| crystal | symmetry | system | functional | result |
|---|---|---|---|---|
| trigonal ordered Sc$_{0.5}$Al$_{0.5}$N | P3m1, no. 156 | (11$\bar{2}$0) face, 6.6 Å thick | HSE06 | theoretical band gap 3.38 eV |
| monoclinic Pd$_{4}$Au$_{3}$Sn$_{2}$ | C2/m, no. 12 | (100) face, 8.4 Å thick | r2SCAN | mean distance to the nearest neighbour 2.729 Å; distance between the film's outermost nuclei 6.842 Å; shortest distance between two atoms 2.645 Å |
| CsPb2Cl5 | Immm | (100) surface, 10.8 Å film | PBEsol | electron affinity 3.01 eV |
| monoclinic NdY$_{3}$S$_{6}$ | P2$_{1}$/m, no. 11 | (001) face, 10.6 Å thick | MACE-MPA-0+D3(BJ) (machine-learned potential) | surface energy 1.13 J/m² |